Compound & Symmetry & Case & Method & Remark & Result \\
\hline
In3N2P & Cc & neutral O interstitial, 36-atom cell, from the pure elements & r2SCAN+D3(BJ) & - & defect formation energy -1.1 eV \\
TiNbVIr & F-43m & (110) surface, 8.7 Å film & r2SCAN+SOC & - & density of states within about 0.2 eV of the Fermi level 0.934 states/eV per atom \\
trigonal MgCd$_{5}$Se$_{4}$Te$_{2}$ & P3m1 & chlorine-for-selenium substitution (site 3 of 4), 1 in 12 & HSE06 hybrid DFT & - & calculated gap between filled and empty levels 0.000 eV \\
monoclinic ordered Cs$_{0.5}$Rb$_{0.5}$NaZnS$_{2}$ & C2 & - & HSE06 hybrid DFT & - & mean distance from Cs to its 6 nearest neighbours 3.526 Å; mean distance from Rb to its 6 nearest neighbours 3.497 Å \\
tetragonal TiNi$_{2}$Cu & P4/mmm & neutral titanium on the nickel site, 32-atom cell, from the pure elements & PET-OMat-S (machine-learned potential) & - & defect formation energy 1.2 eV \\
BeHg5Te6 & Cm & Ag substituting for Hg (site 1 of 3), 1 in 15 & DFT (PBEsol) & - & substitution energy 0.5 eV \\
monoclinic BaHfSn$_{2}$O$_{7}$ & C2 & - & r2SCAN meta-GGA & - & mean electron mass 0.41 electron masses \\
tetragonal MgScNi & P4/mmm & (110) surface plane, 9.0 Å film & HSE06 hybrid DFT & doubtful: it includes the strain energy of another functional's geometry & surface energy 1.2 J/m² \\
orthorhombic PbSn$_{3}$Se$_{4}$ & Cmmm & - & DFT (PBEsol) & - & bulk modulus 55 GPa \\
rhombohedral ordered Sn$_{0.25}$Ge$_{0.75}$ & R-3 & (11-20) surface plane, 15.5 Å film & r2SCAN meta-GGA & - & surface energy 0.8 J/m² \\
Y3PO3 & P-1 & F substituting for O (site 3 of 3), 1 in 12 & DD-r2SCANH & - & calculated widest gap near the Fermi level 1.466 eV; calculated gap between filled and empty levels 0.881 eV; net spin moment of the cell 1 μB; largest spin moment on one atom 0.128 μB \\
rhombohedral RuCo$_{2}$PtAl$_{4}$ & R-3m & neutral ruthenium on the platinum site, 32-atom cell & r2SCAN+rVV10 & - & density of states within about 0.4 eV of the Fermi level 0.253 states/eV per atom \\
half-Heusler ZrNiGe & - & (110) surface plane, 4.1 Å film & HSE06 hybrid DFT & - & calculated band gap 0.7 eV \\
Ga7AlP3As5 & Cm & N substituting for P (site 3 of 3), 1 in 6 & DFT (PBEsol) & - & substitution energy 0.7 eV \\
tetragonal La$_{3}$ZnIn$_{2}$ & P4/mmm & - & WC & - & density of states within about 0.2 eV of the Fermi level 0.843 states/eV per atom \\
monoclinic Zr$_{4}$AsSe$_{3}$S$_{2}$ & C2/m & - & TM & - & density of states within about 0.4 eV of the Fermi level 0.396 states/eV per atom \\
Hf4GaAsN2 & P-6m2 & (11-20) surface, 4.9 Å film & r2SCAN+SOC & - & work function 3.6 eV \\
monoclinic ordered Cd$_{0.25}$Zn$_{0.75}$S & Cm & (010) surface plane, 7.7 Å film & HSE06 hybrid DFT & - & electron affinity 3.4 eV \\
hexagonal BaPd$_{2}$Cu$_{3}$ & P6/mmm & neutral copper monovacancy, 36-atom cell & r2SCAN meta-GGA & - & mean outward shift of the defect site's first shell of neighbours 0.091 Å; largest shift of a host atom 0.181 Å \\
hexagonal LiBeAs & P6$_{3}$mc & (11-20) surface plane, 9.6 Å film & rev-vdW-DF2 & doubtful: it includes the strain energy of another functional's geometry & surface energy 1.0 J/m² \\
orthorhombic CdIrSn$_{2}$ & Cmcm & - & r2SCAN meta-GGA & - & density of states within about 0.4 eV of the Fermi level 0.307 states/eV per atom \\
4H-GeC & P63mc & neutral Ge vacancy (site 2 of 2), 32-atom cell & PBEsol+D3(BJ) & doubtful & net spin moment of the cell 0.437 μB; largest spin moment on one atom 0.166 μB \\
PdAl2 & Fm-3m & Sb substituting for Pd, 1 in 16 & r2SCAN meta-GGA & doubtful & density of states within about 0.4 eV of the Fermi level 0.329 states/eV per atom \\
orthorhombic CuSiO$_{3}$ (copper metasilicate) & Pmma & - & mBEEF & not the ground state & largest spin moment on one atom 0.715 μB \\